Task: estimate the PBEsol result for zinc-blende AlSb.
Answer: max. Γ phonon freq. (computed cell) 336.1 cm-1

Q: What does GFN1-xTB (tight binding) give for triclinic Al<sub>3</sub>Ga<sub>2</sub>InAs<sub>4</sub>P<sub>2</sub> (space group P1)?
A: The max. Γ phonon freq. (computed cell) is 398.6 cm-1 and the alloy formation enthalpy from the Cm parent compounds InGa<sub>2</sub>Al<sub>3</sub>P<sub>6</sub> and InGa<sub>2</sub>Al<sub>3</sub>As<sub>6</sub> is -20.80 meV per atom.

Q: What does PBEsol give for cubic Cd<sub>4</sub>SeS<sub>3</sub> (space group P-43m)?
A: The max. Γ phonon freq. (computed cell) is 276.1 cm-1 and the alloy formation enthalpy from the F-43m parent compounds CdS and CdSe is 4.479 meV per atom.

Q: What does PET-MAD-S 1.6 (machine-learned potential) give for zinc-blende ZnSe (space group F-43m)?
A: The max. Γ phonon freq. (computed cell) is 211.2 cm-1.

Task: estimate the r2SCAN result for orthorhombic GaSc<sub>2</sub>N<sub>3</sub> (space group Cmc2<sub>1</sub>).
Answer: max. Γ phonon freq. (computed cell) 678.0 cm-1

Task: estimate the PBEsol result for orthorhombic SnGeO<sub>4</sub> (space group Pnc2).
Answer: max. Γ phonon freq. (computed cell) 746.0 cm-1 and alloy formation enthalpy from the Pbcn parent compounds SnO<sub>2</sub> and GeO<sub>2</sub> 34.52 meV per atom

Task: estimate the r2SCAN result for rhombohedral BiNaO<sub>3</sub> (space group R-3c).
Answer: max. Γ phonon freq. (computed cell) 667.2 cm-1

Task: estimate the PET-MAD-S 1.6+D3(BJ) (machine-learned potential) result for rhombohedral W<sub>2</sub>VTaO<sub>11</sub> (space group R3m).
Answer: max. Γ phonon freq. (computed cell) 1059 cm-1

Task: estimate the PET-OMat-S (machine-learned potential) result for Au4PbSiP4 (space group Amm2).
Answer: max. Γ phonon freq. (computed cell) 501.9 cm-1

Q: What does r2SCAN give for Na3SbSeS3 (space group R3m)?
A: The max. Γ phonon freq. (computed cell) is 380.2 cm-1 and the alloy formation enthalpy from the I-43m parent compounds Na<sub>3</sub>SbS<sub>4</sub> and Na<sub>3</sub>SbSe<sub>4</sub> is -1.182 meV per atom.

Q: What does PBE give for tetragonal TiZrCa<sub>2</sub>O<sub>6</sub> (space group I4/m)?
A: The max. Γ phonon freq. (computed cell) is 798.0 cm-1.

Q: What does SevenNet-0 (machine-learned potential) give for CuAu-ordered Ga2SbAs (space group P-4m2)?
A: The max. Γ phonon freq. (computed cell) is 197.5 cm-1 and the alloy formation enthalpy from the F-43m parent compounds GaSb and GaAs is 17.62 meV per atom.

Task: estimate the PBE result for α-AlF<sub>3</sub>.
Answer: max. Γ phonon freq. (computed cell) 685.8 cm-1

Q: What does PBEsol give for orthorhombic Ge<sub>3</sub>N<sub>2</sub>O<sub>3</sub> (space group Cmcm)?
A: The max. Γ phonon freq. (computed cell) is 843.5 cm-1.

Q: What does PBEsol give for orthorhombic SnSi<sub>2</sub>Ge<sub>3</sub> (space group Cmc2<sub>1</sub>)?
A: The max. Γ phonon freq. (computed cell) is 399.2 cm-1 and the alloy formation enthalpy from the P63mc parent compounds SiGe and SnGe is 6.756 meV per atom.

Task: estimate the r2SCAN result for cubic C (space group Fd-3m).
Answer: max. Γ phonon freq. (computed cell) 1324 cm-1

Q: What does PBEsol give for NaGaTe2 (space group I-42d)?
A: The max. Γ phonon freq. (computed cell) is 217.2 cm-1.

Q: What does PBEsol give for HfZrSn2O8 (space group Pmm2)?
A: The max. Γ phonon freq. (computed cell) is 939.9 cm-1 and the alloy formation enthalpy from the Pmma parent compounds HfSnO<sub>4</sub> and ZrSnO<sub>4</sub> is 0.032 meV per atom.

Q: What does optB88-vdW give for zinc-blende GaP (space group F-43m)?
A: The max. Γ phonon freq. (computed cell) is 349.6 cm-1.

Task: estimate the Tersoff (force field) result for cubic SiGe<sub>7</sub> (space group P-43m).
Answer: max. Γ phonon freq. (computed cell) 411.4 cm-1 and ΔH<sub>mix</sub> from the Fd-3m end members Si and Ge 3.595 meV per atom

Q: What does r2SCAN give for orthorhombic Ag<sub>2</sub>CS<sub>3</sub> (space group Cmc2<sub>1</sub>)?
A: The max. Γ phonon freq. (computed cell) is 922.5 cm-1.

Task: estimate the SevenNet-l3i5+D3(BJ) (machine-learned potential) result for tetragonal InScY<sub>2</sub>F<sub>12</sub> (space group I-42m).
Answer: max. Γ phonon freq. (computed cell) 664.8 cm-1

Q: What does EAM (force field) give for monoclinic Ni<sub>2</sub>CoMg<sub>6</sub> (space group P2) (remark: doubtful: it relaxed to a cell whose proportions differ from the given one's by over 8%)?
A: The max. Γ phonon freq. (computed cell) is 319.6 cm-1 and the alloy formation enthalpy from the P6222 parent compounds Mg<sub>2</sub>Ni and Mg<sub>2</sub>Co is 0.084 meV per atom.

Q: What does PBEsol give for rhombohedral GaAl<sub>3</sub>O<sub>6</sub> (space group R3)?
A: The max. Γ phonon freq. (computed cell) is 717.8 cm-1.

Q: What does PBE give for w-AlN?
A: The max. Γ phonon freq. (computed cell) is 715.0 cm-1.

Q: What does PBE give for orthorhombic Sn<sub>2</sub>TiO<sub>6</sub> (space group C222)?
A: The max. Γ phonon freq. (computed cell) is 916.7 cm-1.

Q: What does PBE+U+D3(BJ) give for orthorhombic CdZnTeSe (space group Pmm2)?
A: The max. Γ phonon freq. (computed cell) is 191.6 cm-1.

Task: estimate the PBE result for layered RhLiO<sub>2</sub>.
Answer: max. Γ phonon freq. (computed cell) 518.8 cm-1

Q: What does SevenNet-0 (machine-learned potential) give for indium aluminum gallium oxide (In2AlGaO6) (space group #8)?
A: The max. Γ phonon freq. (computed cell) is 689.1 cm-1 and the alloy formation enthalpy from the Cm parent compounds InGaO<sub>3</sub> and InAlO<sub>3</sub> is -4.752 meV per atom.

Task: estimate the MACE-MPA-0 (machine-learned potential) result for Hf2Zr2TaNbN6 (space group Amm2).
Answer: max. Γ phonon freq. (computed cell) 545.0 cm-1 and alloy formation enthalpy from the I4mm parent compounds HfZrNbN<sub>3</sub> and HfZrTaN<sub>3</sub> 0.292 meV per atom

Task: estimate the PBEsol result for rhombohedral Bi<sub>2</sub>LiKO<sub>6</sub> (space group R32).
Answer: max. Γ phonon freq. (computed cell) 642.0 cm-1

Task: estimate the MACE-MPA-0 (machine-learned potential) result for tetragonal RuHfSr<sub>2</sub>O<sub>6</sub> (space group I4/m).
Answer: max. Γ phonon freq. (computed cell) 729.7 cm-1